First-principles data

r2SCAN+rVV10 gives a (001)-oriented SrTiO3/SrZrO3 perovskite superlattice (2 and 2 cation planes in turn, stress-free, space group Pmc21) (remark: not checked against measurements) a maximum displacement d_max of O from its ideal site of 0.57 Å.

r2SCAN+rVV10 gives (Ta, N) co-substituted perovskite BaTiO3 (1 Ta on Ti sites and 1 N on O sites per 8 formula units) (minimum-energy configuration among those examined, no residual stress, sp. gr. Cm) (remark: not checked against measurements) a maximum displacement d_max of O from its ideal site of 0.06 Å and a maximum displacement d_max of N from its ideal site of 0.03 Å.

r2SCAN+rVV10 predicts that a (001) superlattice of perovskite SrTiO3 and SrHfO3 (2 and 2 cation planes in turn, stress-free, space group Pmc21) (remark: not checked against measurements) has a maximum displacement d_max of O from its ideal site of 0.52 Å.

r2SCAN+rVV10 gives TiO2 in the rutile structure with Ti partially replaced by Sc and Mo (2 and 1, respectively, in 16 formula units) (energetically lowest arrangement found, zero-stress geometry, Fmm2 (No. 42)) (remark: not checked against measurements; the rutile cell can't hold a distortion that may lower it; functionals give different space groups) a maximum displacement d_max of O from its ideal site of 0.14 Å.

r2SCAN+rVV10 predicts that (Sc, F) co-substituted perovskite SrZrO3 (1 Sc on Zr sites and 1 F on O sites per 8 formula units) (stress-free P1 structure, lowest-energy arrangement identified) (remark: not checked against measurements) has a maximum displacement d_max of O from its ideal site of 0.50 Å and a maximum displacement d_max of F from its ideal site of 0.48 Å.